Computed values

reaction Ru(C2H5)Cp(CO)2* → Ru(C2H4)Cp(CO)2* + H* on Ru(0001)
functional: harmonic transition-state theory on rev-vdW-DF2
remark: this method missed its lab check on barriers; a ligand is bound by another atom than usual; an adsorbate's ring lies on the surface, and has nearly left its metal
log10(k_rev/s⁻¹) at 300 °C, per site at unit coverages: -6.8

third transition structure of water cleaving the Si-N bond of Si(CH2SiH3)(OH)2-NHSiH3 (SiCN cluster model) with help from NH3 in aqueous solution, 3 further explicit waters, etchant at 1 mol/L, associative path; at this point: Si-N breaks
functional: ωB97M-V/SMD//B3LYP-D4
WBI of the Si–N bond to the leaving group: 0.22
IAO atomic charge at the Si centre: 1.77 e
IAO charge q(N) of the leaving atom: -0.96 e

reaction AlCpI2* → AlI2* + (Cp)* on Al-terminated NiAl(100)
functional: RPBE//rev-vdW-DF2
remark: this method puts whole depositions too far uphill; an adsorbate's ring lies on the surface, and has nearly left its metal; an adsorbate has partly split
ΔE of reaction with adsorbates at infinite separation: -0.63 eV

one Nb atom filling a monovacancy 2.2 Å beneath the Ti(0001) surface
functional: r2SCAN+rVV10 on rescaled rev-vdW-DF2 geometries
remark: the same calculation in rev-vdW-DF2 missed its lab check on pure metals; magnetic, but relaxed without spin; reference state: magnetic, but relaxed without spin
energy of segregation from the corresponding site 4.5 Å deep to this site (negative if favorable): -0.01 eV

step in which adsorbed CHCHCHCCHCH and adsorbed O react to give adsorbed CHCHCCHCCH and adsorbed OH on Rh(100)
functional: RPBE//rev-vdW-DF2
remark: not checked against measurements
ΔE of reaction with adsorbates at infinite separation: -0.27 eV

OH-terminated α-cristobalite SiO2(101) with 4.9 single Si-OH groups per nm², band of the bend of OH bonded to Si (mixed with the Si-O stretch of OH bonded to Si; the higher in wavenumber of 2 such; one mode per cell) at the reacting site after the step O-H* + HfCl4 → O-HfCl3* + HCl, 1.6 nm² surface cell
functional: PBEsol
remark: such values missed their lab check in r2SCAN+rVV10; the product may have lower forms
harmonic vibrational frequency: 906 cm-1

ferroelectric orthorhombic HfO2, La-for-Hf substitution (La_Hf), spin state with total moment 3 μB for defect charge +2 and 2 μB for defect charge +1
functional: DD-r2SCAN
remark: the same atoms are lower as another defect; the spin is unsure; from an extrapolated curve; such barriers missed their lab check, and real ones can be far lower
classical barrier for hole capture at charge state +1 (configuration-coordinate diagram): 0.04 eV
Marcus-theory energy barrier to hole capture, initial charge +1: 0.06 eV

GaN(0001) with 3 F per 4 outermost Ga atoms, ligand transfer F* + TiCl4 → Cl* + TiFCl3, which hands Cl to a top Ga atom (originally bonded to 3 N and 3 F), 1.40 nm² supercell
functional: r2SCAN+rVV10
remark: other bonds change too; the polar slab has an unscreened field; the saddle may be that of another motion
interatomic Cl-Ga distance in the activated complex (bond made by the reaction): 2.37 angstrom
interatomic Ti-F distance in the activated complex (bond made by the reaction): 2.02 angstrom
r(Ti-Cl) at the TS, bond broken: 2.98 angstrom
F-Ga distance at the transition state, a bond that the reaction breaks, shorter of two: 1.88 angstrom
F-Ga interatomic distance at the saddle point, longer of two bonds the reaction breaks: 3.44 angstrom
ν_imag of the transition state (lower bound): 46 cm-1

cubic O3Y2 (space group Ia-3, cubic), defect pair of a Zr-for-Y substitution and a F-for-O substitution (Zr_Y–F_O), charge +1, spin 1/2, on the Y site with 6 O at a mean 2.28 Å, about C1 symmetry, nucleus: O with 4 Y at 2.24 to 2.31 Å, 4.19 Å from the atom with the most spin
functional: r2SCAN on HSE06 geometries
eQV_zz/h at the ¹⁷O nucleus: -0.86 MHz
atomic spin population (Voronoi partitioning): 0.046 electrons

NTa2 (space group P-31m, trigonal), Cd diffusion by exchange with a vacancy, Ta-substitutional, in a pair with V_Ta, rich limits at Δμi = 0 or zero vacancy formation energy, whichever is reached first, without other compounds
functional: optB86b-vdW on r2SCAN geometries
remark: the same calculation in r2SCAN missed its lab check; diffusion in real samples may be far faster
Q with thermal equilibrium vacancies (Ta-rich limit): 6.08 eV
Q with thermal equilibrium vacancies (N-rich limit): 4.53 eV

MgO, Ga-for-Mg substitution (Ga_Mg), charge 0, spin 1/2, about Oh symmetry, nucleus: Mg with 6 O at 2.10 to 2.11 Å, 2.99 Å from the atom with the most spin, mean of 12 alike
functional: DD-PBE0 on HSE06 geometries
remark: this charge is never the stable one; the isotropic part lacks core polarization
isotropic HFCC of magnesium-25: -0.62 MHz
axial component b of the ²⁵Mg hyperfine tensor (A∥ = A_iso + 2b): -0.09 MHz

wurtzite AlN (space group P63mc), S on N's site, charge 0, spin 1/2, about Cs symmetry
functional: r2SCAN on HSE06 geometries
spin population summed over all Al atoms: 0.63 electrons
spin population summed over all N atoms: 0.37 electrons
spin population summed over all S atoms: 0.00 electrons

sapphire (Al2O3), Hg-for-Al substitution (Hg_Al), charge +2, spin 1/2, about C1 symmetry, nucleus: O with 4 Al at 1.86 to 1.98 Å, 2.53 Å from the atom with the most spin
functional: HSE06
isotropic part of the ¹⁷O hyperfine tensor: -7.27 MHz
anisotropic ¹⁷O hyperfine coupling constant b (A∥ = a + 2b): -7.81 MHz
eQV_zz/h at the ¹⁷O nucleus: 1.97 MHz
quadrupolar asymmetry parameter ηQ: 0.60
atomic spin population (Voronoi partitioning): 0.044 electrons
l = 0 projected spin population in the atom's PAW sphere: 0.001 electrons

Mo on an Al site at the Σ5 (310)[001] symmetric tilt grain boundary of θ-phase CuAl2, solute on the Al site 2.3 Å away from the interface plane, boundary area of 0.91 nm² per solute atom
functional: r2SCAN
remark: not checked against measurements
segregation energy from substitutional solution in the CuAl2 bulk (negative when the solute is bound): -0.18 eV

solid Ti(C4H12AsClN2)(NMe2)Cl3 (C4H12AsClN2 has SMILES CN(C)[As](Cl)N(C)C), molecular solid, P21/c, 4 f.u. per primitive cell
functional: r2SCAN-D4//rev-vdW-DF2
remark: the same calculation in rev-vdW-DF2 missed its lab check on differences between like compounds
latent heat of sublimation at 298 K: 112.0 kJ/mol

bare β-Mo2N(001), ordered monolayer of the phosphonic acid C8H19O3P (R-PO(OH)2 → RPO3H* + ½ H2, R = octyl), areal density 3.69 nm⁻², 2-molecule supercell
functional: BEEF-vdW on rev-vdW-DF2 geometries
remark: not checked against measurements; r2SCAN+rVV10's magnetism here may be an artefact
bare-substrate work function: 4.06 eV